Simulation summary

[r2SCAN+rVV10] SiO₂(101) (α-cristobalite, 4.9 single silanols/nm²), reaction Zr-O-H* + ZrCl4 → Zr-O-ZrCl3* + HCl (next cycle's ligand exchange; following O-H* + ZrCl4 → O-ZrCl3* + HCl and then O-ZrCl3* + H2O → O-ZrCl2(OH)* + HCl and then O-ZrCl2(OH)* + H2O → O-ZrCl(OH)2* + HCl and then O-ZrCl(OH)2* + H2O → O-Zr(OH)3* + HCl; the grafted Zr is bonded to one O and one OH of the surface), 1.63 nm² cell (remark: charges from the smooth valence density): Bader charge on the reacting O atom in the transition state = -1.26 e, Bader charge on the reacting H atom in the transition state = 0.44 e, Bader charge on the reacting Zr atom in the transition state = 2.49 e, Bader charge on the reacting Cl atom in the transition state = -0.44 e
[r2SCAN+rVV10] GaAs(110), with one OH on each top Ga and one H on each top As, reaction O-H* + ZnEt2 → O-ZnEt* + C2H6 (first ligand exchange), 1.35 nm² cell: Bader charge of the reacting O atom at the transition state = -1.25 e, Bader charge of the reacting H atom at the transition state = 0.44 e, Bader charge of the reacting Zn atom at the transition state = 1.04 e, Bader charge of the reacting C atom at the transition state = -0.36 e
[r2SCAN+rVV10] hydroxylated hexagonal La₂O₃(0001) (10.0 OH nm⁻²), reaction O-H* + O-Zr(NEtMe)3* → (O)2Zr(NEtMe)2* + HNEtMe (later ligand exchange; following O-H* + Zr(NEtMe)4 → O-Zr(NEtMe)3* + HNEtMe; the grafted Zr is bonded to one O and one OH of the surface), 1.20 nm² cell: Bader charge of the reacting O atom at the transition state = -1.37 e, Bader charge of the reacting H atom at the transition state = 0.54 e, Bader charge of the reacting Zr atom at the transition state = 2.56 e, Bader charge of the reacting N atom at the transition state = -1.21 e
[r2SCAN+rVV10] hydroxylated m-HfO₂(-111) with 2.3 terminal and 2.3 bridging OH per nm², reaction O-H* + ZnMe2 → O-ZnMe* + CH4 (first ligand exchange), 1.31 nm² cell (remark: the reference surface relaxed to a lower form; charges from the smooth valence density): Bader charge on the reacting O atom in the transition state = -1.27 e, Bader charge on the reacting H atom in the transition state = 0.43 e, Bader charge on the reacting Zn atom in the transition state = 1.05 e, Bader charge on the reacting C atom in the transition state = -0.41 e